Calculated properties

compound & space group & functional & result \\
\hline
Ca$_2$Ni$_4$InGe$_3$ & P-4m2, no. 115 & r2SCAN & states at the Fermi level per eV per atom of its element (Ca 3d) 0.39; states at the Fermi level per eV per atom of its element (Ni 3d) 0.62; states at the Fermi level per eV per atom of its element (In 5s) 0.047; states at the Fermi level per eV per atom of its element (In 5p) 0.43; states at the Fermi level per eV per atom of its element (Ge 4s) 0.039; states at the Fermi level per eV per atom of its element (Ge 4p) 0.47 \\
Sr3Pd2Ga2 & Pbcm & r2SCAN & states at the Fermi level per eV per atom of its element (Sr 4d) 0.42; states at the Fermi level per eV per atom of its element (Pd 4d) 0.17; states at the Fermi level per eV per atom of its element (Ga 4s) 0.022; states at the Fermi level per eV per atom of its element (Ga 4p) 1.03 \\
NiRh2B2 & C2/c & r2SCAN & states at the Fermi level per eV per atom of its element (Ni 3d) 0.57; states at the Fermi level per eV per atom of its element (Rh 4d) 0.82; states at the Fermi level per eV per atom of its element (B 2p) 0.15 \\
La$_8$As$_3$NS$_3$ & R-3m, no. 166 & r2SCAN+rVV10 & states at the Fermi level per eV per atom of its element (La 5d) 0.72; states at the Fermi level per eV per atom of its element (La 4f) 0.081; states at the Fermi level per eV per atom of its element (As 4s) 0.002; states at the Fermi level per eV per atom of its element (As 4p) 0.075; states at the Fermi level per eV per atom of its element (N 2p) 0.010; states at the Fermi level per eV per atom of its element (S 3p) 0.043 \\
YTi$_6$Ge$_4$ & R-3m, no. 166 & r2SCAN & states at the Fermi level per eV per atom of its element (Y 4d) 0.56; states at the Fermi level per eV per atom of its element (Ti 3d) 0.96; states at the Fermi level per eV per atom of its element (Ge 4s) 0.009; states at the Fermi level per eV per atom of its element (Ge 4p) 0.13 \\
Y6BSe3S2 & C2/m & r2SCAN & states at the Fermi level per eV per atom of its element (Y 4d) 0.59; states at the Fermi level per eV per atom of its element (B 2p) 0.14; states at the Fermi level per eV per atom of its element (Se 4p) 0.074; states at the Fermi level per eV per atom of its element (S 3p) 0.049 \\
Pt$_2$Te$_3$ & R-3m, no. 166 & r2SCAN+rVV10 & states at the Fermi level per eV per atom of its element (Pt 5d) 0.16; states at the Fermi level per eV per atom of its element (Te 5s) 0.015; states at the Fermi level per eV per atom of its element (Te 5p) 0.28 \\
CaPdAu & Imma, no. 74 & r2SCAN & states at the Fermi level per eV per atom of its element (Ca 3d) 0.20; states at the Fermi level per eV per atom of its element (Pd 4d) 0.14; states at the Fermi level per eV per atom of its element (Au 5d) 0.058 \\
Sr$_2$PtZn & Amm2, no. 38 & r2SCAN & states at the Fermi level per eV per atom of its element (Sr 4d) 0.57; states at the Fermi level per eV per atom of its element (Pt 5d) 0.13; states at the Fermi level per eV per atom of its element (Zn 3d) 0.007 \\
TiCo2Pt & P4/mmm & r2SCAN & states at the Fermi level per eV per atom of its element (Ti 3d) 0.30; states at the Fermi level per eV per atom of its element (Co 3d) 0.80; states at the Fermi level per eV per atom of its element (Pt 5d) 0.11 \\
ScZr$_3$Sn & P-1, no. 2 & r2SCAN & states at the Fermi level per eV per atom of its element (Sc 3d) 0.68; states at the Fermi level per eV per atom of its element (Zr 4d) 0.79; states at the Fermi level per eV per atom of its element (Sn 5s) 0.021; states at the Fermi level per eV per atom of its element (Sn 5p) 0.25 \\
Ta$_4$Mo$_3$Pt & Pmmm, no. 47 & r2SCAN & states at the Fermi level per eV per atom of its element (Ta 5d) 0.38; states at the Fermi level per eV per atom of its element (Mo 4d) 0.51; states at the Fermi level per eV per atom of its element (Pt 5d) 0.31 \\